Simulation summary

[PBEsol] TaZnGa2 (P4/mmm, #123): elastic constant C13 = 110.1 GPa, elastic constant C33 = 211.9 GPa, elastic constant C44 = 66.53 GPa, Drude plasma energy (mean over directions) = 6.928 eV, Drude plasma energy (in the basal plane) = 6.843 eV, Drude plasma energy (along c) = 7.096 eV
[PBEsol] PbMgSeTe (R3m, #160): elastic constant C13 = 38.90 GPa, elastic constant C33 = 80.05 GPa, elastic constant C44 = 33.43 GPa, Poisson's ratio (Hill average) = 0.284, longitudinal speed of sound in a polycrystal = 3.592 km/s, transverse speed of sound in a polycrystal = 1.973 km/s
[PBEsol] Sc2InAlN4 (P3m1): elastic constant C13 = 122.0 GPa, elastic constant C33 = 154.9 GPa, elastic constant C44 = 57.94 GPa, Poisson's ratio (Hill average) = 0.349, longitudinal speed of sound in a polycrystal = 6.971 km/s, transverse speed of sound in a polycrystal = 3.357 km/s
[PBEsol] KSbTe2 (R3m, #160): elastic constant C13 = 18.36 GPa, elastic constant C33 = 47.57 GPa, elastic constant C44 = 16.11 GPa, Poisson's ratio (Hill average) = 0.274, longitudinal speed of sound in a polycrystal = 3.137 km/s, transverse speed of sound in a polycrystal = 1.750 km/s
[PBEsol] RbNaBr2 (R-3m): elastic constant C13 = 13.28 GPa, elastic constant C33 = 28.15 GPa, elastic constant C44 = 12.70 GPa, Poisson's ratio (Hill average) = 0.286, longitudinal speed of sound in a polycrystal = 2.882 km/s, transverse speed of sound in a polycrystal = 1.578 km/s
[PBEsol] LiSrP (P4/nmm): elastic constant C13 = 31.90 GPa, elastic constant C33 = 63.10 GPa, elastic constant C44 = 34.91 GPa, Poisson's ratio (Hill average) = 0.214, longitudinal speed of sound in a polycrystal = 5.293 km/s, transverse speed of sound in a polycrystal = 3.194 km/s
[PBEsol] TiPtNiZn (I-4m2): elastic constant C13 = 167.9 GPa, elastic constant C33 = 290.6 GPa, elastic constant C44 = 95.91 GPa, Drude plasma energy (mean over directions) = 1.608 eV, Drude plasma energy (in the basal plane) = 1.752 eV, Drude plasma energy (along c) = 1.273 eV
[PBEsol] HfLiZn (P-6m2, #187): elastic constant C13 = 36.55 GPa, elastic constant C33 = 180.2 GPa, elastic constant C44 = 25.15 GPa, Drude plasma energy (mean over directions) = 4.355 eV, Drude plasma energy (in the basal plane) = 2.671 eV, Drude plasma energy (along c) = 6.529 eV
[PBEsol] IrCu (R-3m, #166): elastic constant C13 = 167.5 GPa, elastic constant C33 = 409.4 GPa, elastic constant C44 = 89.17 GPa, Drude plasma energy (mean over directions) = 7.104 eV, Drude plasma energy (in the basal plane) = 7.688 eV, Drude plasma energy (along c) = 5.762 eV
[PBEsol] Mo2GaC (R3m, #160): elastic constant C13 = 164.8 GPa, elastic constant C33 = 357.2 GPa, elastic constant C44 = 145.2 GPa, Drude plasma energy (mean over directions) = 5.072 eV, Drude plasma energy (in the basal plane) = 5.738 eV, Drude plasma energy (along c) = 3.365 eV
[PBEsol] Cs2K2OBr2 (I4/mmm, #139): elastic constant C13 = 5.45 GPa, elastic constant C33 = 25.10 GPa, elastic constant C44 = 2.15 GPa, Poisson's ratio (Hill average) = 0.316
[PBEsol] LiAlS2 (P-3m1, #164): elastic constant C13 = 17.96 GPa, elastic constant C33 = 112.5 GPa, elastic constant C44 = 28.51 GPa, Poisson's ratio (Hill average) = 0.230, longitudinal speed of sound in a polycrystal = 6.870 km/s, transverse speed of sound in a polycrystal = 4.070 km/s
[PBEsol] TiRh2Ga (I4/mmm): elastic constant C13 = 175.2 GPa, elastic constant C33 = 312.7 GPa, elastic constant C44 = 107.7 GPa, Drude plasma energy (along c) = 7.491 eV, resistivity times mean free path, ρλ (mean over directions) = 14.98 10⁻¹⁶ Ω m², resistivity times mean free path, ρλ (along c) = 5.463 10⁻¹⁶ Ω m²
[PBEsol] Al6As5Sb (P3m1): elastic constant C13 = 34.10 GPa, elastic constant C33 = 140.9 GPa, elastic constant C44 = 28.96 GPa, Poisson's ratio (Hill average) = 0.275, Vickers hardness (empirical estimate) = 5.435 GPa, longitudinal speed of sound in a polycrystal = 5.509 km/s
[PBEsol] Ru2CuAl (P4/mmm, #123): elastic constant C13 = 196.9 GPa, elastic constant C33 = 301.4 GPa, elastic constant C44 = 173.2 GPa, Poisson's ratio (Hill average) = 0.297, longitudinal speed of sound in a polycrystal = 6.310 km/s, transverse speed of sound in a polycrystal = 3.389 km/s
[PBEsol] ZrAlC2 (P4/mmm, #123): elastic constant C13 = 117.0 GPa, elastic constant C33 = 329.7 GPa, elastic constant C44 = 87.60 GPa, Poisson's ratio (Hill average) = 0.272, longitudinal speed of sound in a polycrystal = 8.153 km/s, transverse speed of sound in a polycrystal = 4.562 km/s